PBEsol run on triclinic Ag2BaHfS3Se in P1 finished: S–neighbour distance averaged over the 2 closest atoms = 2.409 Å
HSE06 run on monoclinic Cd2Cs4SSe3 in Cm finished: S–neighbour distance averaged over the 2 closest atoms = 2.582 Å, Se–neighbour distance averaged over the 2 closest atoms = 2.700 Å
r²SCAN+D3(BJ) run on triclinic InS2Se in P1 finished: S–neighbour distance averaged over the 2 closest atoms = 2.397 Å
PBEsol run on monoclinic Pb3SSeTe3Zn2 in Cm finished: S–neighbour distance averaged over the 2 closest atoms = 2.330 Å, Se–neighbour distance averaged over the 2 closest atoms = 2.433 Å
r²SCAN run on monoclinic AgBS2 in C2/c finished: S–neighbour distance averaged over the 2 closest atoms = 1.926 Å
HSE06 run on Ag2B2Te2SSe in C2 finished: S–neighbour distance averaged over the 2 closest atoms = 1.912 Å, Te–neighbour distance averaged over the 2 closest atoms = 2.298 Å
r²SCAN+rVV10 run on Pt2Si2S5O in Cm finished: S–neighbour distance averaged over the 2 closest atoms = 2.208 Å, O–neighbour distance averaged over the 2 closest atoms = 1.749 Å
r²SCAN run on Rb2Au2SeS in Amm2 (remark: doubtful: two programs disagree under PBEsol) finished: S–neighbour distance averaged over the 2 closest atoms = 2.319 Å